Computed values

* Fr₂Hg₃Cl₈ [No. 8]: r2SCAN+rVV10 calculated bandgap 2.69 eV
* NaCaRhCl6 [P-31c]: hybrid DFT (HSE06) calculated bandgap 3.51 eV
* Nd4V5Si4O22 [P-1]: r2SCAN+U (remark: 4f levels left out) calculated bandgap 0.34 eV
* MgCo4(P2O7)4 [P1]: hybrid DFT (HSE06) calculated bandgap 0.50 eV
* Gd3NiAlS7 [P63]: hybrid DFT (HSE06) calculated bandgap 2.90 eV
* europium polonide [No. 225]: r2SCAN+rVV10 calculated bandgap 0.00 eV
* La₆Sn₂Te₃Se [No. 12]: hybrid DFT (HSE06) calculated bandgap 0.00 eV
* AgMn₆(P₃O₁₀)(P₂O₇)₂ [No. 11]: hybrid DFT (HSE06) calculated bandgap 3.69 eV